Simulation summary

Within rev-vdW-DF2, OPb in #64 (lattice parameters set to SnO values) is found to have an electron effective mass of 0.29 m_0. zircon LuO$_{4}$V (uniaxially strained by -0.5% along [110]) was studied in HLE16, where its electron effective mass equals 1.62 m_0. Within DFT-LDA, C$_{6}$N$_{6}$O$_{3}$ in #4 is found to have an electron effective mass of 2.59 m_0. C$_{8}$H$_{8}$I$_{4}$ in #14 was studied in PBEsol+D3, where its electron effective mass equals 2.17 m_0. Within HSE06+D3, O$_{2}$Se in #19 (shear strain of +2.4% between the [100] and [001] directions) is found to have an electron effective mass of 1.28 m_0. Ca$_{2}$O$_{7}$Ta$_{2}$ in #227 (uniaxially strained by -0.5% along [110]) was studied in DFT (PBEsol), where its electron effective mass equals 0.69 m_0. Al$_{2}$MgS$_{4}$ in #166 was studied in r²SCAN+rVV10, where its electron effective mass equals 0.47 m_0. anticotunnite Li$_{2}$O (uniaxially strained by +0.75% along [001]) was studied in r2SCAN meta-GGA (remark: doubtful: the differences between the cells may be largely numerical noise or rounding), where its electron effective mass equals 0.83 m_0. SSe in #1 (pressure: 3 GPa) was studied in MGGAC, where its electron effective mass equals 0.92 m_0. BiCsSr in #129 (pressure: 3 GPa) was studied in r2SCAN meta-GGA, where its electron effective mass equals 0.20 m_0. Within r2SCAN meta-GGA, Na2O8IBr in I-4m2 is found to have an electron effective mass of 0.69 m_0. MgGeO3 in P4mm (on the lattice of MgTiO3) was studied in DFT (PBEsol), where its electron effective mass equals 0.15 m_0. cubic TaCsCl6 in F-43m was studied in DFT-LDA, where its electron effective mass equals 1.16 m_0. Within HSE06+D3, COTe in #160 (uniaxially strained by +1% along [11$\bar{2}$0]) (remark: doubtful) is found to have an electron effective mass of 1.15 m_0. Within r2SCAN meta-GGA, O$_{3}$PtSr in #194 is found to have an electron effective mass of 0.89 m_0. Within MGGAC, CuS$_{2}$Y in #115 is found to have an electron effective mass of 0.35 m_0.